## fluorinated α-Al2O3(1-102), with 8.2 terminal F and 8.2 bridging F per nm², band of the skeletal bend at Al bonded to three F and three O (mixed with the motion of the slab's own bonds; Al-F stretch of F bonded to three Al; 2 modes per cell), simulation cell of 1.2 nm²
PBEsol results
remark: not checked against measurements; less sure, as it couples to atoms that were held; rough, from few k-points
infrared intensity (per cell, summed over both in-plane directions): 380 km/mol

## hydrogen-terminated germanium (111) with one hydrogen atom on every surface atom, band of the skeletal bend at Mo bonded to Cl, Ge and two O (one mode per cell) at the reacting site after the step Ge-H* + MoO2Cl2 → Ge-MoO2Cl* + HCl, simulation cell of 1.2 nm²
r²SCAN+rVV10 results
remark: not checked against measurements; the product may have lower forms
infrared intensity (per cell, field normal to the surface): 1.5 km/mol

## hydroxylated monoclinic HfO2(001), with 7.6 bridging OH per nm², band of the O-H stretch of OH bonded to two Hf (the higher in wavenumber of 2 such; one mode per cell) at the reacting site after the step O-H* + O-MoO2Cl* → (O)2MoO2* + HCl (earlier: MoO2Cl2 binds at O-H and loses Cl as HCl), 1.1 nm² cell
r²SCAN+rVV10 results
remark: not checked against measurements; the product may have lower forms
infrared intensity (per cell, field normal to the surface): 14 km/mol

## (101) face of α-cristobalite SiO2 bearing 2.4 –OSi(CH3)3 and 2.4 –OH groups per square nanometer, band of the umbrella of CH3 bonded to Si (5 modes per cell) at the reacting site after the step O-H* + SiMe3(NMe2) → O-SiMe3* + HNMe2, simulation cell of 1.6 nm²
r²SCAN+rVV10 results
remark: not checked against measurements; one of several forms of this termination; the product may have lower forms
infrared intensity (per cell, field normal to the surface): 22 km/mol

## H-terminated Si(100)-(2×1) (one H per dimer atom), band of the wag of BH2 bonded to B (mixed with the wag of H bonded to two B; torsion of BH2 bonded to B; one mode per cell) at the reacting site after the step Si-H* + B2H6 → Si-B2H5* + H2, simulation cell of 1.2 nm²
PBEsol results
remark: not checked against measurements; the product may have lower forms
infrared intensity (per cell, field normal to the surface): 0.7 km/mol

## (10-10)-oriented β-Si3N4 with 4.5 NH2 and 4.5 NH surface species per nm², band of the antisymmetric N-H stretch of hydrogen-bonded NH2 bonded to Si (2 modes per cell) at the reacting site before the step N-H* + SiMe3(NMe2) → N-SiMe3* + HNMe2, simulation cell of 1.3 nm²
HSE06-D3(BJ) results
remark: not checked against measurements
infrared intensity (per cell, field normal to the surface): 0.3 km/mol

## Mo(110) with a (2×1) half-layer of O in threefold hollows, band of the in-plane vibration of H bonded to three Mo (mixed with the up-and-down vibration of H bonded to three Mo; the higher in wavenumber of 2 such; 2 modes per cell) at the reacting site after the step H2 → H* + H* (H2 dissociates at a bond to H), simulation cell of 1.1 nm²
PBEsol results
remark: not checked against measurements; the product may have lower forms
infrared intensity (per cell, field normal to the surface): 1.3 km/mol

## pristine Ir(111) slab, band of the bend of CH bonded to two C, Ir and Pt (mixed with the C-C stretch of CH bonded to two C, Ir and Pt; C-C stretch of C bonded to three C and Pt; the highest in wavenumber of 5 such; one mode per cell) at the reacting site after the step Pt(MeCp)Me3 → C9H15Pt* + H* (Pt(MeCp)Me3 dissociates at a C-H bond of the ring's methyl), simulation cell of 1.0 nm²
rev-vdW-DF2 results
remark: not checked against measurements; the product may have lower forms
infrared intensity (per cell, field normal to the surface): 0.0 km/mol